Within PBEsol, Si: the Si(001) surface with 1 Cl, 1 Ge and 3 H added, structure 4adf0e is found to have a relative energy (starting structure = 0) of -3.60 eV.